Hf2Si [I4/mcm], interstitial N next to a vacancy of Hf; PBEsol (remark: not checked against measurements); defect formation energy relative to the lowest-energy N site at the Hf-rich limit where a native defect becomes spontaneous 5.12 eV; defect formation energy relative to the lowest-energy N site at the Si-rich limit where a native defect becomes spontaneous 2.72 eV; defect formation energy relative to the lowest-energy N site, with chemical potentials halfway between their extremes 3.73 eV
Ru2Si [Pnma], pair made of the nitrogen interstitial and a ruthenium vacancy, vacancy on the 4c Ru site whose nearest neighbor is Si at 2.44 Å, in a hole beside the vacant site; r²SCAN (remark: not checked against measurements); defect formation energy relative to the lowest-energy N site at the Ru-rich limit where a native defect becomes spontaneous 1.00 eV; defect formation energy relative to the lowest-energy N site at the Si-rich limit where a native defect becomes spontaneous 0.31 eV; defect formation energy relative to the lowest-energy N site, with chemical potentials halfway between their extremes 0.66 eV